With r2SCAN, we obtain for Ca2PdGa12 (P4/mmm) a Pd 4d PDOS per atom integrated over occupied states of 9.2, an occupied Pd 4d band center relative to the Fermi level of -4.09 eV, a Ga 4s PDOS per atom integrated over occupied states of 1.1, an occupied Ga 4s band center relative to the Fermi level of -6.76 eV, a Ga 4p PDOS per atom integrated over occupied states of 2.2 and an occupied Ga 4p band center relative to the Fermi level of -3.59 eV.
Calculations on Cs2Na2USe4 (C2/m) with r2SCAN+rVV10 yield a Cs 5p PDOS per atom integrated over occupied states of 6.0, a VBM-referenced center of mass of the occupied Cs 5p partial DOS of -8.79 eV, a U 6d PDOS per atom integrated over occupied states of 2.3, a U 5f PDOS per atom integrated over occupied states of 2.9, a VBM-referenced center of mass of the occupied U 5f partial DOS of -0.56 eV and a Se 4p PDOS per atom integrated over occupied states of 4.9.
Calculations on CaLa5Ga6 (Cmmm) with r2SCAN yield a Ga 4p PDOS per atom integrated over occupied states of 2.0 and an occupied Ga 4p band center relative to the Fermi level of -1.43 eV.
With r2SCAN, we obtain for Sc6PtAs2Se3 (C2/m) an As 4p PDOS per atom integrated over occupied states of 4.1, an occupied As 4p band center relative to the Fermi level of -3.28 eV, a Se 4p PDOS per atom integrated over occupied states of 4.8 and an occupied Se 4p band center relative to the Fermi level of -4.62 eV.
With r2SCAN+U, we obtain for SrCo2(HAsO4)(AsO4)(OH)·H2O (P21/c) an As 4p PDOS per atom integrated over occupied states of 1.2, a VBM-referenced center of mass of the occupied As 4p partial DOS of -5.48 eV, an O 2p PDOS per atom integrated over occupied states of 5.1 and a VBM-referenced center of mass of the occupied O 2p partial DOS of -3.53 eV.
With r2SCAN+rVV10, we obtain for Cs3Au2Br11 (P21/c) a Cs 5p PDOS per atom integrated over occupied states of 6.0, a VBM-referenced center of mass of the occupied Cs 5p partial DOS of -6.52 eV, an Au 5d PDOS per atom integrated over occupied states of 9.2, a VBM-referenced center of mass of the occupied Au 5d partial DOS of -3.71 eV, a Br 4p PDOS per atom integrated over occupied states of 5.4 and a VBM-referenced center of mass of the occupied Br 4p partial DOS of -1.44 eV.
With r2SCAN, we obtain for Ag8TiSe6 (Pmn21) an Ag 4d PDOS per atom integrated over occupied states of 9.8, a VBM-referenced center of mass of the occupied Ag 4d partial DOS of -3.61 eV, a Ti 3d PDOS per atom integrated over occupied states of 2.7, a VBM-referenced center of mass of the occupied Ti 3d partial DOS of -2.09 eV, a Se 4p PDOS per atom integrated over occupied states of 4.8 and a VBM-referenced center of mass of the occupied Se 4p partial DOS of -2.66 eV.
Calculations on GaCl2F (Pnna) with r2SCAN+rVV10 yield a F 2p PDOS per atom integrated over occupied states of 5.5 and a VBM-referenced center of mass of the occupied F 2p partial DOS of -4.40 eV.
With r2SCAN, we obtain for La2YSbO7 (Imma) a Sb 5s PDOS per atom integrated over occupied states of 0.7, a VBM-referenced center of mass of the occupied Sb 5s partial DOS of -7.65 eV, a Sb 5p PDOS per atom integrated over occupied states of 1.1, a VBM-referenced center of mass of the occupied Sb 5p partial DOS of -4.28 eV, an O 2p PDOS per atom integrated over occupied states of 4.9 and a VBM-referenced center of mass of the occupied O 2p partial DOS of -1.85 eV.
Calculations on RbIrCl6 (R-3m) with r2SCAN+rVV10 yield a Rb 4p PDOS per atom integrated over occupied states of 6.0, a VBM-referenced center of mass of the occupied Rb 4p partial DOS of -9.02 eV, an Ir 5d PDOS per atom integrated over occupied states of 6.9, a VBM-referenced center of mass of the occupied Ir 5d partial DOS of -3.76 eV, a Cl 3p PDOS per atom integrated over occupied states of 5.3 and a VBM-referenced center of mass of the occupied Cl 3p partial DOS of -2.15 eV.
With r2SCAN, we obtain for KAc2RuO5 (P4/mbm) a K 3p PDOS per atom integrated over occupied states of 5.9, a VBM-referenced center of mass of the occupied K 3p partial DOS of -13.18 eV, an Ac 6d PDOS per atom integrated over occupied states of 1.1, a VBM-referenced center of mass of the occupied Ac 6d partial DOS of -2.76 eV, an Ac 5f PDOS per atom integrated over occupied states of 0.4 and a VBM-referenced center of mass of the occupied Ac 5f partial DOS of -2.22 eV.
With r2SCAN, we obtain for Cu3Au2Ge (Cmmm) a Ge 4p PDOS per atom integrated over occupied states of 3.2 and an occupied Ge 4p band center relative to the Fermi level of -4.23 eV.